HSE06 hybrid DFT predicts that Rb2BaPa2O7 (rubidium barium protactinium oxide) [No. 139] has a computed band gap Eg of 4.98 eV. r2SCAN meta-GGA gives Rb3CuZrS4 (rubidium copper zirconium sulfide) [No. 4] a computed band gap Eg of 2.39 eV.